The reaction Ta-N + HBr → Ta-Br + H-N of one molecule with one Ta-N bond in amorphous Ta3N5 (at one 2.18 Å bond picked as typical, with the attacked Ta bonded to 6 N, and the leaving N to 3 Ta at angles of 92° and 95° to the bond) was studied in r2SCAN+rVV10 (remark: this method missed its lab check on reaction energies; a learned potential made the glass; other bonds change too; the search is unsure in glasses with a metal; the molecule falls apart with no barrier; the attacked bond doesn't fully break; the energy may include a settling of the glass), where its Gibbs free energy of reaction at 25 °C with each gas at 1 bar equals 2.81 eV, its Gibbs free energy of reaction at 400 °C with each gas at 1 bar equals 3.48 eV and its Gibbs free energy of reaction at 900 °C with each gas at 1 bar equals 4.34 eV. Within r2SCAN+rVV10, the reaction Si-O + NH3 → Si-NH2 + H-O of one molecule with one Si-O bond in glassy Zn2SiO4 (one reaction site chosen for a low transition state: 1.6 Å bond, attacked Si 4-fold coordinated by O, leaving O linked to 1 Si and 1 Zn at 109° from the bond) (remark: this method missed its lab check on reaction energies; a learned potential made the glass; other bonds change too; the search is unsure in glasses with a metal; includes a lasting rearrangement of the glass) is found to have a Gibbs free energy of reaction at 25 °C with each gas at 1 bar of 0.23 eV, a Gibbs free energy of reaction at 400 °C with each gas at 1 bar of 0.89 eV and a Gibbs free energy of reaction at 900 °C with each gas at 1 bar of 1.71 eV. The reaction Hf-O + HBr → Hf-Br + H-O of one molecule with one Hf-O bond in amorphous HfSiO4 (at one 2.02 Å bond picked as typical, with the attacked Hf bonded to 6 O, and the leaving O to 3 Hf at angles of 113° and 147° to the bond) was studied in r2SCAN+rVV10 (remark: this method missed its lab check on reaction energies; a learned potential made the glass; other bonds change too; the search is unsure in glasses with a metal; the molecule splits at another bond first; the attacked bond doesn't fully break), where its Gibbs free energy of reaction at 25 °C with each gas at 1 bar equals 1.52 eV, its Gibbs free energy of reaction at 400 °C with each gas at 1 bar equals 2.13 eV and its Gibbs free energy of reaction at 900 °C with each gas at 1 bar equals 2.94 eV. Within r2SCAN+rVV10, the reaction Se-Se + HF → Se-F + H-Se of one molecule with one Se-Se bond in glassy As2Se3 (typical homopolar bond of 2.33 Å, target Se with 1 Se and 1 As neighbours, departing Se with 1 Se and 1 As neighbours, making 103° with the bond) (remark: this method missed its lab check on reaction energies; a learned potential made the glass) is found to have a Gibbs free energy of reaction at 25 °C with each gas at 1 bar of 1.77 eV, a Gibbs free energy of reaction at 400 °C with each gas at 1 bar of 2.25 eV and a Gibbs free energy of reaction at 900 °C with each gas at 1 bar of 2.87 eV. The reaction Ti-O + NH3 → Ti-NH2 + H-O of one molecule with one Ti-O bond in amorphous TiSi2O6 (at one 2.18 Å bond picked for a low product, with the attacked Ti bonded to 6 O, and the leaving O to 3 Ti at angles of 92° and 98° to the bond) was studied in r2SCAN+rVV10 (remark: this method missed its lab check on reaction energies; a learned potential made the glass; other bonds change too; the search is unsure in glasses with a metal), where its Gibbs free energy of reaction at 25 °C with each gas at 1 bar equals -0.50 eV, its Gibbs free energy of reaction at 400 °C with each gas at 1 bar equals 0.13 eV and its Gibbs free energy of reaction at 900 °C with each gas at 1 bar equals 0.91 eV. Within r2SCAN+rVV10, the reaction Si-O + H2S → Si-SH + H-O of one molecule with one Si-O bond in amorphous SiOCN with 11% H (modelled as Si40O40N18C10H14) (at one 1.62 Å bond picked as typical, with the attacked Si bonded to 3 O and 1 N, and the leaving O to 2 Si at an angle of 120° to the bond) (remark: this method missed its lab check on reaction energies; the glass is a bond-switching model; the attacked bond doesn't fully break) is found to have a Gibbs free energy of reaction at 25 °C with each gas at 1 bar of 2.49 eV, a Gibbs free energy of reaction at 400 °C with each gas at 1 bar of 3.12 eV and a Gibbs free energy of reaction at 900 °C with each gas at 1 bar of 3.91 eV. The reaction Si-O + HCl → Si-Cl + H-O of one molecule with one Si-O bond in borosilicate glass with a 4:15 molar ratio of boron to silicon (model composition Si30B8O72) (attack at Si 4-fold coordinated by O, leaving O linked to 1 B and 1 Si with a 137° bond angle, one 1.63 Å bond chosen for low product energy) was studied in r2SCAN+rVV10 (remark: this method missed its lab check on reaction energies; the glass is a bond-switching model), where its Gibbs free energy of reaction at 25 °C with each gas at 1 bar equals 0.23 eV, its Gibbs free energy of reaction at 400 °C with each gas at 1 bar equals 0.82 eV and its Gibbs free energy of reaction at 900 °C with each gas at 1 bar equals 1.58 eV. Within r2SCAN+rVV10, the reaction Hf-O + HCl → Hf-Cl + H-O of one molecule with one Hf-O bond in glassy Hf2Si2O5N2 (at one 2.02 Å bond picked for a low transition state, with the attacked Hf bonded to 3 O and 2 N, and the leaving O to 1 Si and 1 Hf at an angle of 104° to the bond) (remark: this method missed its lab check on reaction energies; a learned potential made the glass; the search is unsure in glasses with a metal; the attacked bond doesn't fully break) is found to have a Gibbs free energy of reaction at 25 °C with each gas at 1 bar of 0.56 eV, a Gibbs free energy of reaction at 400 °C with each gas at 1 bar of 1.13 eV and a Gibbs free energy of reaction at 900 °C with each gas at 1 bar of 1.87 eV. Within r2SCAN+rVV10, the reaction Si-O + H2S → Si-SH + H-O of one molecule with one Si-O bond in CH2-bridged OSG (SiCOH) with CH2 at 25% of the bridging sites (modeled as Si32C16O48H32) (attack at the Si of one SiO3C1 unit, 1.64 Å bond picked for low saddle-point energy, leaving O shared by 2 Si with a bridging angle of 135°) (remark: this method missed its lab check on reaction energies; the glass is a bond-switching model) is found to have a Gibbs free energy of reaction at 25 °C with each gas at 1 bar of 1.28 eV, a Gibbs free energy of reaction at 400 °C with each gas at 1 bar of 1.88 eV and a Gibbs free energy of reaction at 900 °C with each gas at 1 bar of 2.62 eV. Within r2SCAN+rVV10, the reaction Si-O + NH3 → Si-NH2 + H-O of one molecule with one Si-O bond in low-density amorphous SiO2 (representative scissile bond of 1.63 Å, attacked Si center 4-fold coordinated by O, departing O 2-fold by Si with a bond angle of 127°) (remark: this method missed its lab check on reaction energies; the glass is a bond-switching model) is found to have a Gibbs free energy of reaction at 25 °C with each gas at 1 bar of 1.31 eV, a Gibbs free energy of reaction at 400 °C with each gas at 1 bar of 1.92 eV and a Gibbs free energy of reaction at 900 °C with each gas at 1 bar of 2.69 eV. The reaction La-O + H2S → La-SH + H-O of one molecule with one La-O bond in amorphous La2Si2O7 (at one 2.64 Å bond picked for a low transition state and for a low product, with the attacked La bonded to 9 O, and the leaving O to 3 La at angles of 95° and 138° to the bond) was studied in r2SCAN+rVV10 (remark: this method missed its lab check on reaction energies; a learned potential made the glass; other bonds change too; the search is unsure in glasses with a metal; the attacked bond doesn't fully break), where its Gibbs free energy of reaction at 25 °C with each gas at 1 bar equals -0.60 eV, its Gibbs free energy of reaction at 400 °C with each gas at 1 bar equals 0.01 eV and its Gibbs free energy of reaction at 900 °C with each gas at 1 bar equals 0.76 eV.